{"formula": "Ir1 Zr5", "sg": "C2/m, No. 12", "xc": "DFT-r2SCAN", "ε′(633 nm)": -2.7, "imaginary dielectric function ε2(633 nm)": 23}
{"formula": "B5 H2 K3 O10", "sg": "Fdd2, No. 43", "xc": "DFT-r2SCAN", "E_hull [meV/atom]": 3, "cohesive energy [eV atom⁻¹]": 5.66, "theoretical density [g/cm3]": 2.18}
{"formula": "Bi2 Ni1", "sg": "Pnma, No. 62", "xc": "r2SCAN+rVV10", "cell volume per atom [Å³/atom]": 23}
{"formula": "TiV2Al3", "sg": "Cmmm", "xc": "DFT-r2SCAN", "Ti 3d PDOS at EF (states/eV/Ti atom)": 0.65, "V 3d PDOS at EF (states/eV/V atom)": 0.73, "Al 3p PDOS at EF (states/eV/Al atom)": 0.17}
{"formula": "Ca1 In2 La1 Pd4", "sg": "P-6m2, No. 187", "xc": "DFT-r2SCAN", "main component Vzz of the EFG tensor at Ca [×10²¹ V/m²]": -1.95, "(Vxx − Vyy)/Vzz at the Ca site": 0.00, "Ca quadrupolar coupling magnitude [MHz]": 1.92, "Ca NQR frequency ν_NQR (highest line) [MHz]": 0.411, "main component Vzz of the EFG tensor at La [×10²¹ V/m²]": -8.19, "(Vxx − Vyy)/Vzz at the La site": 0.00}
{"formula": "Cu1 Zn7", "sg": "P-6m2, No. 187", "xc": "DFT-r2SCAN", "bare Drude plasma energy [eV]": 7.86, "energy of the lowest plasmon mode [eV]": 13.44, "quasi-static Q_LSPR (−ε1/ε2) at 633 nm": 0.10, "absorptance averaged over the solar spectrum in the opaque limit [%]": 27, "T_lum (film thickness 10 nm) [%]": 7, "hyperbolic window width [eV]": 0.00}
{"formula": "AgSn3Se4", "sg": "Cmmm", "xc": "r2SCAN+rVV10", "intraband plasma frequency [eV]": 3.64, "Fermi-surface rms average of vF [×10⁵ m/s]": 5.60, "bulk resistivity × electron mean free path [×10⁻¹⁶ Ω m²]": 22.0, "minimum unscreened plasma frequency [eV]": 3.49, "maximum plasma frequency [eV]": 3.89, "resistivity–mean free path product along the best axis [×10⁻¹⁶ Ω m²]": 18.8}
{"formula": "Ag1 Au3 Si1", "sg": "Amm2, No. 38", "xc": "DFT-r2SCAN", "4d orbital population per Ag atom (occupied states)": 9.9, "centroid of the occupied Ag 4d PDOS (EF = 0) [eV]": -4.45, "5d orbital population per Au atom (occupied states)": 9.7, "centroid of the occupied Au 5d PDOS (EF = 0) [eV]": -4.87, "3p orbital population per Si atom (occupied states)": 2.9, "centroid of the occupied Si 3p PDOS (EF = 0) [eV]": -4.54}
{"formula": "Ga4 In1 La2 Pd3", "sg": "P-4m2, No. 115", "xc": "DFT-r2SCAN", "hyperbolic window width [eV]": 0.00, "average interband ε₂ between 800 and 2500 nm": 35}
{"formula": "Ag2 In1 Pr1", "sg": "Fm-3m, No. 225", "xc": "DFT-r2SCAN", "remark": "metallic, and in good metals electrons carry most of the heat", "bulk-to-shear modulus ratio": 3.33, "longitudinal sound velocity [km s⁻¹]": 3.53, "transverse speed of sound [km s⁻¹]": 1.63, "Debye velocity [km s⁻¹]": 1.84, "TD [K]": 194, "minimum lattice thermal conductivity κ_min [W m⁻¹ K⁻¹]": 0.47}
{"formula": "F8 Ge1 Pb2", "sg": "C2/m, No. 12", "xc": "DFT-r2SCAN", "distance between the nearest germanium and fluorine atoms [Å]": 1.77, "distance between the nearest lead and fluorine atoms [Å]": 2.35}
{"formula": "Ba3 Bi1 La1 S6", "sg": "R-3c, No. 167", "xc": "r2SCAN+rVV10", "La quadrupolar coupling magnitude [MHz]": 61.6, "La NQR frequency ν_NQR (highest line) [MHz]": 13.2, "main component Vzz of the EFG tensor at Bi [×10²¹ V/m²]": -3.31, "(Vxx − Vyy)/Vzz at the Bi site": 0.00, "Bi quadrupolar coupling magnitude [MHz]": 33.8, "Bi NQR frequency ν_NQR (highest line) [MHz]": 5.63}